r2SCAN gives Co interstitial in a-ZrSiO4 (total charge +2, sample mean over the set of cells) (remark: a learned potential made the glass) a Bader net charge q_B of Co at the initial site of the migration path of 1.35 e, a M_tot (initial state of migration) of 3 Bohr magnetons, a distance between Co and the closest neighboring atom in the initial configuration for migration of 1.88 angstrom and a host strain energy at the start of the migration path of 2.15 eV. r2SCAN predicts that an interstitial Co atom in hydrogenated amorphous carbon (a-C:H) containing 36 at.% H (charge -1 e, most stable site in each amorphous cell, cell-averaged) (remark: the glass is a bond-switching model; charge or spin leaves the guest in some cells) has a Bader effective charge of Co, positive for electron loss of 0.66 e and a total magnetic moment of 1 Bohr magnetons. r²SCAN on r²SCAN+rVV10 geometries predicts that a surface Co atom (bonded to 9 Co, and to N of the adsorbate; 0.2 Å above the adsorbate-free surface's top heavy atom; one of 2 alike) beside intact adsorbed N2O on clean Co(0001) (θ = 1.19 nm⁻²) (remark: at best metastable, as a reacted form is lower) has a Q_Bader of Co (ground state) of 0.22 e, a Q_Bader of Co (final state, incl. core-hole charge) of 0.08 e, a local spin moment m_s(Co) in the ground state of 1.85 Bohr magnetons and a local spin moment m_s(Co) with the core hole present of 0.50 Bohr magnetons. r²SCAN on r²SCAN+rVV10 geometries predicts that a Co atom (in C6H5CoO; bonded to 6 C, and to 3 Al of the surface) of the adsorbed product of the step CoCp(CO)2 → Co(C5H5)(CO)* + CO* on clean Al(111) (θ = 0.91 nm⁻²) (remark: the product may have lower forms) has a Q_Bader of Co (ground state) of -0.47 e, a Q_Bader of Co (final state, incl. core-hole charge) of -0.19 e and a gain in QTAIM electron population of the adsorbate due to the core hole (exaggerates the charge transfer) of 0.64.